Within r²SCAN+rVV10, amorphous Si$_{2}$N$_{2}$O functionalized with 1.7 NH$_{2}$, 3.4 OH and 3.4 NH nm⁻², plus 3.4 adsorbed HCl nm⁻² (cell area 1.18 nm²) (remark: a rebuilt layer, which a real surface needn't reach; one patch of a glass that a learned potential made; the starting surface has a lower form) is found to have a mean Bader charge before the modification (surface N bonded to 1 H of the added atoms) of -1.98 e, a mean Bader charge after the modification (surface N bonded to 1 H of the added atoms) of -1.75 e, a mean length of the intact back bonds to Si before the modification (surface N bonded to 1 H of the added atoms) of 1.761 Å and a mean length of the intact back bonds to Si after the modification (surface N bonded to 1 H of the added atoms) of 1.731 Å.

The band of the Si-N stretch of NH bonded to Hf and Si (one mode per cell) at the reacting site after the step N-H* + Hf(NEtMe)4 → N-Hf(NEtMe)3* + HNEtMe on β-Si$_{3}$N$_{4}$(0001) surface terminated with 6.0 NH$_{2}$ and 6.0 NH per nm² (simulation cell of 1.5 nm²) was studied in GGA-PBEsol (remark: not checked against measurements; the product may have lower forms; rough, from few k-points), where its infrared intensity (per cell, summed over both in-plane directions) equals 110 km/mol.

Within collision-limit rate theory on r²SCAN-D4//ωB97X-D3(BJ), the metathesis reaction Al(C$_{2}$H$_{5}$)F$_{2}$ + Zn(C$_{2}$H$_{5}$)$_{2}$ → Al(C$_{2}$H$_{5}$)$_{2}$F + Zn(C$_{2}$H$_{5}$)F in the gas phase (remark: not checked against measurements; no saddle was found, and the real rate may be far lower; one step's saddle wasn't found in DFT) is found to have a log10 of an upper bound on the rate constant in cm³ molecule⁻¹ s⁻¹ (100 °C, high-pressure limit) of -20.1, a log10 of an upper bound on the rate constant in cm³ molecule⁻¹ s⁻¹ (200 °C, high-pressure limit) of -17.8, a log10 of an upper bound on the rate constant in cm³ molecule⁻¹ s⁻¹ (300 °C, high-pressure limit) of -16.3 and a log10 of an upper bound on the rate constant in cm³ molecule⁻¹ s⁻¹ (400 °C, high-pressure limit) of -15.3.

Ar migration by the interstitial mechanism in TiAl in P4/mmm (at the highest saddle for diffusion within the (001) plane, Ar next to 3 Al and 3 Ti, host Al displaced off the lattice sites) was studied in r²SCAN (remark: run without spin, though r2SCAN would give the crystal moments; rough, from a coarse k-mesh), where its relaxation volume equals 27.7 Å³.

an additional Ti atom in organosilicate glass (SiCOH) with a 25% fraction of CH$_{2}$ bridging groups (defect charge 0, ensemble average over cells) was studied in HSE06 on r²SCAN geometries (remark: not checked against measurements; the glass is a bond-switching model; a lower path may be missing), where its barrier to migrate 10 Å from its lowest site equals 2.63 eV.

Within HSE, B on C's site next to P on Si's site in 4H-SiC in P63mc (4H polytype, charge +1, spin 1/2, on the quasi-cubic site of C and the quasi-cubic site of Si, about C1 symmetry, nucleus: Si with 3 C at 1.88 to 1.90 Å and 1 B at 1.95 Å, 1.95 Å from the atom with the most spin) (remark: the isotropic part lacks core polarization) is found to have a principal ²⁹Si hyperfine value (smallest in size) of 18.9 MHz, a principal ²⁹Si hyperfine value (middle in size) of 19.2 MHz and a principal ²⁹Si hyperfine value (largest in size) of 20.2 MHz.

Within PBEsol on HSE06 geometries, the point defect In$_{\mathrm{C}}$ in carbon in Fd$\bar{3}$m (charge 0, spin 1/2, about C3v symmetry, nucleus: In with 12 C at 1.89 to 2.61 Å, part of the defect, 1.95 Å from the atom with the most spin) is found to have a quadrupole coupling eQVzz/h of ¹¹⁵In of 706 MHz and a net spin on the atom (in its Voronoi cell) of 0.076 electrons.

S$_{\mathrm{i}}$ migration in gallium arsenide (path: the lowest for long-range travel, charge 0) was studied in r²SCAN (remark: this method missed its lab check), where its lowest principal value of the saddle's elastic dipole less the ground state's orientation average (positive if it expands the crystal) equals -5.6 eV, its middle principal value of the saddle's elastic dipole less the ground state's orientation average (positive if it expands the crystal) equals 4.0 eV and its highest principal value of the saddle's elastic dipole less the ground state's orientation average (positive if it expands the crystal) equals 6.0 eV.

Sn5 on S-deficient monolayer MoS$_{2}$ (freestanding, one S vacancy per 16 top S sites) (lowest-lying isomer found, unreacted with the support) was studied in rev-vdW-DF2 (remark: the same calculation in r2SCAN+rVV10 missed its lab check; the program warned about an electronic state), where its binding energy per atom against free atoms (positive if bound) equals 3.05 eV.

Within ωB97M-V//r²SCAN+rVV10, SiH2Cl2 adsorbed on zinc-blende ZnS(110), with one H2S for each top Zn, a third of them split into SH and H (coverage 0.82 per nm², intact) (remark: not checked against measurements) is found to have an adsorption energy (negative if bound) of -0.51 eV.

Within r²SCAN+rVV10, a free-standing wurtzite (P6_3mc) ZnO(0001) slab with 6 cation layers (2×2 supercell, 1 O²⁻ per 36 Å² cell moved from the −P face to the +P face) (remark: not checked against measurements) is found to have a surface stress along the cell's 6.46 Å edge (positive if tensile) of 0.33 N/m, a surface stress perpendicular to the cell's 6.46 Å edge (positive if tensile) of 0.33 N/m and a magnitude of the shear surface stress along the cell's 6.46 Å edge of 0.00 N/m.

An N atom (in C8H26N4Zr; bonded to H, 2 C and Zr; donating an H bond to O; one of 2 alike) of reacted Zr(NMe2)4 (turned into C8H26N4Zr (with H2 from the slab, on O)) on hydroxylated monoclinic HfO2(-111), with 2.3 terminal OH, 2.3 bridging OH and 2.3 H2O per nm² (coverage 0.76 per nm²) was studied in PBEsol ΔSCF on r²SCAN+rVV10 geometries (remark: its lab check passed, but had no case like this; other products may be lower), where its core-level N 1s binding energy (from the vacuum level of the adsorbate-free surface, calibrated to one measured line) equals 404.70 eV.

substitutional Si_Hf defect at the (010) 180° domain wall of Pca2_1 HfO$_{2}$ (tetragonal pattern conserved, polar layers in registry, ε$_{biax}$ = -2% perpendicular to the polar axis, q = 0, defect at (0, 0, 0) in fractional coordinates of the non-polar parent cell, 52 Å² of wall per defect, O remains in its cation tetrahedron during motion) was studied in r²SCAN on r²SCAN+rVV10 geometries (remark: not checked against measurements), where its barrier for the same area of wall without the defect equals 0.190 eV.

Within LAK on r²SCAN geometries, an O atom (bonded to 4 Zn; 2.79 Å from the defect) at an O vacancy holding one H (charge +1; as H on metal; the missing O was bonded to 1 In and 2 Zn; nearest metals Zn at 1.8 Å, In at 2.1 Å, Zn at 2.4 Å, Zn at 3.4 Å and Zn at 3.5 Å) in amorphous In-Zn oxide (In:Zn = 1:1) (remark: such values missed their lab check; a learned potential made the glass; the structure isn't a minimum in HSE06) is found to have a quadrupole coupling C_Q of ¹⁷O of 2.98 MHz.

Within r²SCAN, a Zn atom (bonded to 5 O; to 6 O without the defect; 3.83 Å from the defect) at an O vacancy (charge 0; the missing O was bonded to 2 Ga and 2 Zn; nearest metals Zn at 2.1 Å, Ga at 2.2 Å, Ga at 2.2 Å, Zn at 2.3 Å and Ga at 3.5 Å) in amorphous GaZnO_x (Ga/Zn = 2/1) (remark: such values missed their lab check; a learned potential made the glass) is found to have a quadrupole coupling C_Q of ⁶⁷Zn of 19.5 MHz and a field-gradient asymmetry η of 0.24.

An O atom (neighbours Ga at 1.93 Å (which has 6 O), In at 2.04 Å (6 O), In at 2.13 Å (5 O)) in amorphous InGaO_x (In/Ga = 1/5) (pristine structure from quench run 7, 1 eV line broadening, absolute energy scale set by the measured peak of ZnO) was studied in r²SCAN with half a core hole (remark: such values missed their lab check; a learned potential made the glass), where its onset of the O K-edge absorption (where the cross-section reaches 0.25 Mb) equals 531.19 eV, its centroid of the O K-edge absorption (over 528 to 548 eV) equals 538.98 eV, its peak energy of the O K-edge absorption (1st of 3 peaks) equals 532.6 eV, its peak energy of the O K-edge absorption (2nd of 3 peaks) equals 535.6 eV and its peak energy of the O K-edge absorption (3rd of 3 peaks) equals 540.5 eV.